Calculations on F on Te's site in AgCuZnSiTe4 (I-4) with r2SCAN+rVV10 with HSE06 band edges yield a charge-state transition level (+/−) referenced to the VBM of 0.73 eV and a charge-state transition level (+/−) under the CBM of 0.25 eV.
Calculations on F on S's site in ZrOS (P213) with r2SCAN with HSE06 band edges yield a charge-state transition level (+/0) referenced to the VBM of 3.49 eV and a charge-state transition level (+/0) under the CBM of 0.05 eV.
With PBE0, we obtain for the C-O pair (C_{N}–O_{N}) in boron nitride (F4̄3m) a charge-state transition level (+/0) referenced to the VBM of 0.65 eV.
Calculations on F on the O site (F_{O}) in ordered inverse spinel magnesium orthotitanate (8d site (0.03, 0.26, 0.75)) with HSE06 (remark: further charges may be stable) yield a charge-state transition level (+/0) referenced to the VBM of 4.18 eV and a charge-state transition level (+/0) under the CBM of 1.05 eV.